Relaxed structures from a DFT study of Ge on Ga's site at the perfect screw dislocation in GaAs (F-43m)

They can include metastable forms and reference structures, such as a clean host or a free molecule. Learned potentials proposed many of the starting structures, and made any amorphous part.

The defect in the dipole's cell (As288Ga287Ge, charge +1), relaxed in r2SCAN:
576
Lattice="21.2493 -19.6576 2.0034 20.655 19.6576 -2.0062 0 0 16.0337" pbc="T T T"
Ga 30.106 10.232 -0.973
As 27.776 9.464 -0.756
Ga 13.839 6.884 -0.676
As 13.844 9.34 -0.746
As 25.464 6.183 -0.563
Ga 16.158 10.174 -0.595
Ga 23.124 10.262 -0.567
As 16.157 12.632 -0.56
Ga 25.431 13.558 -0.593
As 18.51 6.125 -0.504
Ga 20.819 6.966 -0.487
As 20.81 9.422 -0.529
As 23.114 12.718 -0.506
Ga 18.467 13.475 -0.471
Ga 18.538 3.672 -0.361
As 18.441 15.93 -0.325
Ga 20.743 16.786 -0.295
Ga 40.74 0.406 0.023
As 20.665 19.234 -0.032
Ga 5.792 0.481 0.112
Ga 29.982 0.572 0.256
As 25.697 -3.656 0.396
Ga 14.122 -2.956 0.382
Ga 27.994 -2.777 0.425
As 5.689 2.921 0.386
Ga 35.987 3.613 0.425
As 33.676 2.738 0.594
Ga 8.005 3.691 0.622
As 11.854 -3.884 0.693
As 8.009 6.158 0.736
As 30.401 -6.955 0.841
Ga 11.812 -6.299 0.772
Ga 31.286 6.956 0.903
As 10.335 9.393 0.987
As 31.292 9.412 0.981
As 9.46 -6.971 1.119
Ga 10.33 6.93 1.066
Ga 32.706 -6.179 1.211
As 28.941 6.253 1.218
Ga 12.667 10.158 1.212
As 32.714 -3.658 1.293
As 12.727 2.782 1.331
Ga 28.948 3.833 1.298
Ga 26.616 10.279 1.292
As 15.017 6.091 1.375
Ga 24.3 7.001 1.449
As 17.325 9.378 1.426
As 24.295 9.455 1.421
As 26.616 12.74 1.363
Ga 14.99 13.443 1.431
Ga 7.042 -2.769 1.527
Ga 15.03 3.632 1.521
As 21.989 6.158 1.525
Ga 17.331 6.921 1.476
Ga 19.638 10.217 1.476
As 19.627 12.672 1.527
Ga 21.937 13.515 1.523
As 4.74 -3.64 1.585
Ga 35.061 -2.906 1.599
As 26.66 2.91 1.58
As 10.712 -0.57 1.659
As 19.708 2.852 1.681
Ga 22.009 3.703 1.666
As 21.9 15.968 1.681
As 34.903 -0.469 1.888
Ga 12.946 0.366 1.918
Ga 26.595 0.445 1.897
As 17.502 -0.452 2.024
As 24.333 -0.394 1.982
Ga 2.288 0.439 2.003
Ga 19.793 0.406 1.97
Ga 37.236 0.384 2
As 6.958 -0.334 2.096
As 20.011 -16.803 2.29
Ga 22.315 -15.95 2.307
As 22.196 -3.691 2.29
Ga 17.57 -2.903 2.276
Ga 24.492 -2.83 2.331
As 22.287 -13.496 2.445
As 19.923 -6.987 2.443
Ga 22.231 -6.144 2.448
As 15.27 -3.753 2.404
As 37.173 2.819 2.382
Ga 4.536 3.728 2.408
Ga 17.628 -12.742 2.49
Ga 24.599 -12.661 2.519
As 17.621 -10.284 2.542
As 24.596 -10.2 2.55
Ga 19.934 -9.444 2.493
Ga 15.28 -6.206 2.539
As 15.311 -13.583 2.587
As 26.916 -6.898 2.613
As 29.277 -3.643 2.638
Ga 10.612 -2.916 2.612
Ga 26.911 -9.362 2.683
As 9.176 3.011 2.724
Ga 32.475 3.636 2.732
Ga 12.967 -9.477 2.758
As 12.97 -7.028 2.773
Ga 29.261 -6.137 2.807
As 32.476 6.099 2.832
Ga 30.002 0.594 2.854
Ga 30.111 10.248 3.038
Ga 9.077 0.605 3.068
As 11.523 6.104 3.139
As 33.927 -7.042 3.199
Ga 8.289 -6.101 3.187
Ga 11.525 3.636 3.232
As 30.132 2.992 3.25
Ga 13.84 6.913 3.338
Ga 27.778 7.012 3.276
As 13.832 9.377 3.269
As 27.783 9.466 3.269
As 8.315 -3.631 3.361
Ge 31.573 -2.912 3.363
As 25.465 6.191 3.447
Ga 16.154 10.186 3.413
Ga 23.121 10.254 3.441
Ga 25.428 13.548 3.408
As 18.502 6.114 3.504
Ga 20.814 6.958 3.519
As 20.807 9.414 3.479
As 16.147 12.644 3.45
As 23.113 12.709 3.5
Ga 18.46 13.484 3.539
As 36.232 -3.758 3.574
Ga 3.546 -2.834 3.648
As 16.216 2.811 3.585
Ga 18.526 3.658 3.649
Ga 25.482 3.738 3.565
Ga 38.536 -2.901 3.699
As 23.181 2.892 3.688
As 18.429 15.939 3.69
Ga 20.732 16.792 3.72
As 38.461 -0.451 3.945
As 27.908 -0.336 3.876
As 3.388 -0.395 3.991
As 20.957 -0.422 3.998
Ga 16.262 0.372 3.967
Ga 23.231 0.444 3.969
Ga 33.932 0.37 4.037
Ga 40.756 0.406 4
As 20.639 19.24 3.994
As 13.936 -0.484 4.069
Ga 5.656 0.438 4.076
As 23.483 -16.771 4.287
Ga 18.833 -15.995 4.326
As 18.737 -3.726 4.294
Ga 21.035 -2.87 4.265
As 31.667 -0.552 4.291
Ga 18.761 -6.18 4.441
As 25.699 -3.64 4.391
Ga 14.078 -2.928 4.389
As 5.711 2.906 4.396
As 18.803 -13.54 4.472
As 25.761 -13.476 4.53
Ga 21.116 -12.696 4.458
As 21.106 -10.24 4.499
Ga 23.421 -9.4 4.537
As 16.453 -7.023 4.528
As 23.412 -6.941 4.477
Ga 27.995 -2.759 4.476
Ga 35.985 3.629 4.452
Ga 14.146 -12.764 4.638
Ga 16.458 -9.477 4.563
Ga 25.725 -6.1 4.572
As 33.673 2.778 4.635
Ga 28.074 -12.662 4.702
As 14.146 -10.313 4.711
As 28.073 -10.208 4.711
As 11.745 -3.664 4.678
Ga 7.998 3.829 4.682
Ga 11.76 -6.148 4.773
As 7.988 6.252 4.76
Ga 30.4 -9.448 4.945
As 30.405 -6.99 4.874
Ga 31.281 6.938 4.902
As 10.338 9.405 5.001
As 31.288 9.398 4.982
As 9.451 -6.947 5.136
Ga 10.334 6.946 5.074
Ga 32.751 -6.327 5.186
As 28.962 6.159 5.234
Ga 12.661 10.184 5.25
As 32.798 -3.892 5.291
Ga 28.953 3.694 5.348
Ga 26.603 10.29 5.298
As 12.72 2.733 5.37
As 15.012 6.073 5.38
As 17.323 9.376 5.431
As 24.291 9.451 5.431
As 26.6 12.741 5.375
Ga 7.062 -2.812 5.501
Ga 15.027 3.607 5.537
As 21.983 6.159 5.533
Ga 17.327 6.916 5.484
Ga 24.293 6.995 5.459
Ga 19.638 10.217 5.482
As 19.63 12.674 5.531
Ga 14.983 13.445 5.451
Ga 21.943 13.519 5.528
As 4.747 -3.656 5.585
Ga 35.097 -2.935 5.583
As 26.638 2.926 5.585
Ga 9.041 0.552 5.673
As 19.707 2.852 5.686
Ga 22.008 3.707 5.669
As 21.913 15.975 5.683
As 35.144 -0.496 5.933
Ga 19.776 0.403 5.946
Ga 26.736 0.49 5.861
As 17.496 -0.46 5.971
As 6.833 -0.391 6.026
As 24.436 -0.379 5.985
Ga 2.281 0.439 6.05
Ga 37.394 0.382 6.016
Ga 12.851 0.326 6.133
As 20.01 -16.807 6.294
Ga 22.314 -15.959 6.31
As 22.212 -3.681 6.303
Ga 17.56 -2.908 6.269
Ga 24.514 -2.82 6.342
As 15.262 -3.762 6.384
As 37.199 2.813 6.385
Ga 4.533 3.727 6.39
As 22.287 -13.504 6.451
Ga 17.63 -12.735 6.502
Ga 24.598 -12.665 6.528
Ga 19.937 -9.438 6.504
As 19.928 -6.982 6.456
Ga 15.277 -6.215 6.533
Ga 22.239 -6.137 6.46
As 15.314 -13.572 6.609
As 17.623 -10.279 6.556
As 24.588 -10.21 6.557
As 26.896 -6.933 6.614
As 29.215 -3.659 6.604
Ga 12.961 -9.483 6.731
Ga 26.905 -9.392 6.687
As 12.96 -7.029 6.719
As 9.171 2.866 6.656
Ga 29.211 -6.12 6.798
Ga 10.61 -3.017 6.826
Ga 32.428 3.646 6.785
As 32.46 6.107 6.847
As 31.651 -0.588 6.916
Ga 30.106 10.232 7.043
As 10.697 -0.592 7.083
As 11.508 6.098 7.142
Ga 8.268 -6.108 7.209
Ga 31.538 -3.006 7.182
Ga 11.48 3.635 7.208
Ga 27.771 7.019 7.247
As 33.909 -7.011 7.266
As 30.121 2.873 7.335
Ga 13.837 6.89 7.34
As 13.84 9.348 7.27
As 27.776 9.464 7.259
As 8.272 -3.652 7.402
Ga 16.155 10.178 7.421
Ga 23.123 10.262 7.449
Ga 25.43 13.558 7.424
As 18.509 6.125 7.513
As 25.464 6.183 7.452
Ga 20.819 6.967 7.53
As 20.809 9.422 7.489
As 16.152 12.635 7.457
As 23.114 12.719 7.511
Ga 18.463 13.476 7.545
As 36.208 -3.759 7.606
As 16.24 2.818 7.601
Ga 25.476 3.73 7.599
Ga 38.514 -2.904 7.719
Ga 3.563 -2.826 7.65
As 23.173 2.89 7.693
Ga 18.538 3.673 7.656
As 18.436 15.93 7.692
Ga 20.739 16.785 7.721
Ga 33.81 0.335 7.862
Ga 23.223 0.441 7.939
As 38.453 -0.459 8.018
As 3.488 -0.382 8.004
As 20.931 -0.418 7.989
As 27.783 -0.386 7.962
Ga 16.426 0.381 7.971
Ga 40.737 0.404 8.041
As 20.664 19.234 7.986
As 14.187 -0.506 8.056
Ga 5.792 0.481 8.129
As 23.475 -16.768 8.3
Ga 18.843 -15.987 8.335
As 18.723 -3.721 8.298
Ga 21.023 -2.867 8.265
Ga 29.987 0.564 8.314
Ga 18.752 -6.176 8.448
As 25.695 -3.657 8.407
Ga 14.123 -2.956 8.399
As 5.689 2.921 8.403
Ga 35.985 3.611 8.444
As 18.81 -13.536 8.48
As 25.764 -13.474 8.541
Ga 21.12 -12.696 8.463
As 21.108 -10.242 8.507
Ga 23.42 -9.404 8.547
As 16.441 -7.015 8.538
As 23.409 -6.948 8.488
Ga 28.002 -2.803 8.499
Ga 16.447 -9.472 8.573
Ga 25.721 -6.112 8.578
As 33.675 2.736 8.615
Ga 8.005 3.692 8.639
Ga 14.132 -12.747 8.651
Ga 28.071 -12.637 8.746
As 14.125 -10.285 8.719
As 28.074 -10.186 8.736
As 11.854 -3.884 8.709
Ga 11.812 -6.299 8.788
As 8.009 6.159 8.753
As 30.401 -6.952 8.864
Ga 31.286 6.957 8.919
Ga 30.406 -9.419 8.954
As 10.334 9.398 9.004
As 31.292 9.413 8.997
As 9.461 -6.971 9.135
Ga 10.329 6.935 9.083
Ga 32.706 -6.152 9.22
As 28.94 6.257 9.231
Ga 12.663 10.172 9.229
As 32.697 -3.666 9.313
As 12.727 2.783 9.348
Ga 28.944 3.837 9.307
Ga 26.616 10.279 9.308
As 15.015 6.095 9.391
As 17.322 9.381 9.443
As 24.295 9.456 9.437
As 26.617 12.74 9.38
Ga 14.98 13.45 9.448
Ga 7.042 -2.769 9.544
Ga 15.029 3.635 9.538
As 21.989 6.158 9.541
Ga 17.33 6.924 9.493
Ga 24.3 7.001 9.464
Ga 19.636 10.219 9.493
As 19.623 12.674 9.544
Ga 21.934 13.515 9.54
As 4.739 -3.64 9.603
Ga 35.031 -2.922 9.604
As 26.658 2.912 9.593
As 10.712 -0.57 9.676
As 19.709 2.852 9.697
Ga 22.009 3.703 9.681
As 21.896 15.968 9.699
As 34.895 -0.48 9.92
Ga 12.946 0.367 9.935
Ga 26.597 0.447 9.908
As 17.502 -0.453 10.04
As 24.335 -0.395 9.997
Ga 2.287 0.439 10.02
Ga 19.793 0.405 9.985
Ga 37.223 0.38 10.021
As 6.959 -0.334 10.113
As 20.009 -16.805 10.307
Ga 22.313 -15.952 10.324
As 22.192 -3.692 10.305
Ga 17.571 -2.904 10.291
Ga 24.488 -2.834 10.341
As 15.271 -3.753 10.42
As 37.171 2.817 10.4
Ga 4.536 3.729 10.424
As 22.285 -13.499 10.461
Ga 17.627 -12.743 10.507
Ga 24.596 -12.664 10.536
Ga 19.933 -9.445 10.509
As 19.921 -6.989 10.46
Ga 22.229 -6.145 10.465
As 15.31 -13.584 10.605
As 17.62 -10.285 10.559
As 24.592 -10.205 10.566
As 26.908 -6.907 10.627
Ga 15.281 -6.206 10.555
As 29.266 -3.629 10.629
Ga 10.613 -2.916 10.629
Ga 26.904 -9.365 10.7
As 9.176 3.011 10.741
Ga 12.967 -9.477 10.774
As 12.97 -7.028 10.789
Ga 29.235 -6.101 10.808
Ga 32.476 3.641 10.755
As 32.477 6.104 10.848
Ga 30.022 0.611 10.93
Ga 9.077 0.606 11.085
Ga 30.112 10.249 11.054
As 33.918 -7.031 11.218
Ga 8.29 -6.101 11.204
Ga 11.525 3.637 11.249
As 11.523 6.106 11.155
As 30.126 3.014 11.262
Ga 27.778 7.014 11.291
As 13.83 9.382 11.286
As 27.783 9.467 11.286
As 8.315 -3.631 11.378
Ga 31.558 -2.912 11.381
Ga 13.839 6.917 11.355
Ga 16.151 10.19 11.43
Ga 25.427 13.548 11.424
As 18.502 6.114 11.52
As 25.464 6.193 11.463
Ga 20.814 6.959 11.535
As 20.807 9.414 11.495
Ga 23.121 10.254 11.458
As 16.143 12.648 11.466
As 23.112 12.709 11.516
As 36.219 -3.753 11.587
As 16.217 2.811 11.601
Ga 25.481 3.741 11.579
Ga 18.456 13.485 11.556
Ga 38.522 -2.902 11.714
Ga 3.544 -2.834 11.666
As 23.181 2.892 11.704
Ga 18.527 3.658 11.665
As 18.421 15.94 11.707
Ga 20.727 16.793 11.737
As 27.903 -0.331 11.887
As 38.458 -0.452 11.962
As 3.388 -0.395 12.008
As 20.956 -0.422 12.014
Ga 16.263 0.372 11.983
Ga 23.229 0.445 11.98
Ga 40.753 0.405 12.017
As 20.639 19.241 12.01
As 13.936 -0.484 12.085
Ga 5.655 0.438 12.093
Ga 33.902 0.377 12.067
As 23.482 -16.771 12.304
Ga 18.83 -15.996 12.343
As 18.737 -3.726 12.311
Ga 21.035 -2.87 12.281
As 31.669 -0.566 12.323
As 25.684 -3.64 12.408
Ga 14.079 -2.928 12.405
Ga 27.977 -2.763 12.449
As 5.711 2.906 12.412
As 18.802 -13.541 12.489
As 25.762 -13.475 12.546
Ga 21.115 -12.697 12.474
As 21.105 -10.24 12.516
As 16.454 -7.022 12.545
As 23.409 -6.942 12.494
Ga 18.762 -6.18 12.459
Ga 35.988 3.638 12.468
Ga 16.458 -9.476 12.58
Ga 23.419 -9.401 12.553
Ga 25.721 -6.1 12.583
Ga 14.147 -12.761 12.656
Ga 28.075 -12.658 12.718
As 14.147 -10.31 12.727
As 28.075 -10.205 12.726
As 11.745 -3.664 12.695
As 33.682 2.789 12.654
Ga 7.998 3.83 12.699
Ga 11.76 -6.148 12.789
As 7.988 6.253 12.776
As 30.409 -6.972 12.873
Ga 31.283 6.941 12.919
Ga 30.4 -9.429 12.956
As 10.339 9.409 13.012
As 31.289 9.401 12.999
Ga 10.334 6.948 13.089
As 9.452 -6.946 13.152
Ga 32.758 -6.299 13.217
As 32.807 -3.882 13.307
As 28.962 6.165 13.251
Ga 12.663 10.18 13.274
Ga 26.603 10.289 13.315
As 12.72 2.732 13.386
Ga 28.951 3.702 13.363
As 15.012 6.073 13.395
As 17.323 9.375 13.446
As 24.291 9.45 13.447
As 26.6 12.74 13.392
Ga 7.061 -2.812 13.517
As 21.984 6.159 13.549
Ga 17.327 6.915 13.5
Ga 24.294 6.995 13.476
Ga 19.638 10.216 13.499
As 19.63 12.674 13.546
Ga 14.984 13.445 13.472
Ga 21.943 13.519 13.544
As 4.746 -3.657 13.601
Ga 35.075 -2.948 13.608
As 26.636 2.933 13.6
Ga 15.027 3.607 13.553
Ga 9.041 0.552 13.69
As 19.708 2.852 13.702
Ga 22.009 3.707 13.685
As 21.912 15.975 13.698
As 35.144 -0.5 13.944
Ga 26.725 0.497 13.859
As 17.496 -0.46 13.988
As 6.833 -0.392 14.042
As 24.43 -0.376 14
Ga 19.776 0.403 13.962
Ga 37.387 0.383 14.031
Ga 12.851 0.326 14.149
Ga 2.28 0.439 14.066
As 20.01 -16.807 14.31
Ga 22.313 -15.959 14.326
As 22.209 -3.681 14.323
Ga 17.56 -2.908 14.287
As 15.262 -3.762 14.401
Ga 24.508 -2.816 14.356
As 37.2 2.815 14.4
Ga 4.533 3.728 14.407
As 22.288 -13.504 14.468
Ga 17.633 -12.731 14.519
Ga 24.599 -12.665 14.545
Ga 19.939 -9.436 14.521
As 19.929 -6.98 14.474
Ga 22.24 -6.137 14.477
As 15.318 -13.565 14.625
As 17.625 -10.275 14.573
As 24.588 -10.209 14.573
As 26.897 -6.932 14.627
Ga 15.278 -6.215 14.55
As 29.217 -3.66 14.595
Ga 12.962 -9.482 14.748
Ga 26.906 -9.391 14.7
As 12.96 -7.028 14.736
As 9.171 2.866 14.672
Ga 29.213 -6.119 14.799
Ga 10.61 -3.017 14.842
Ga 32.438 3.65 14.793
As 31.65 -0.577 14.91
As 32.461 6.111 14.864
As 10.697 -0.592 15.1
Ga 8.268 -6.108 15.225
Ga 31.535 -2.995 15.167
Ga 11.48 3.634 15.223
As 11.508 6.098 15.157
As 33.914 -7.016 15.287
As 30.125 2.887 15.349
Ga 27.772 7.018 15.267
As 8.272 -3.652 15.419
As 36.208 -3.758 15.626
As 16.24 2.817 15.618
Ga 25.477 3.731 15.618
Ga 38.514 -2.904 15.741
Ga 3.563 -2.826 15.666
As 23.173 2.891 15.711
Ga 33.809 0.342 15.86
As 38.456 -0.457 16.031
As 3.488 -0.382 16.02
As 20.93 -0.417 16.007
As 27.771 -0.367 15.967
Ga 16.426 0.38 15.988
Ga 23.221 0.443 15.956
As 14.187 -0.506 16.073
As 23.475 -16.768 16.316
As 18.722 -3.72 16.316
Ga 21.022 -2.865 16.285
Ga 18.844 -15.985 16.351
As 18.812 -13.535 16.496
Ga 21.122 -12.694 16.48
As 21.11 -10.24 16.524
As 23.414 -6.945 16.506
Ga 18.752 -6.175 16.466
As 25.765 -13.473 16.558
Ga 16.448 -9.471 16.59
Ga 23.423 -9.401 16.563
As 16.441 -7.014 16.555
Ga 25.728 -6.112 16.592
Ga 14.134 -12.744 16.668
As 14.126 -10.283 16.736
Ga 28.072 -12.637 16.763
As 28.076 -10.185 16.751
Ga 30.409 -9.426 16.968
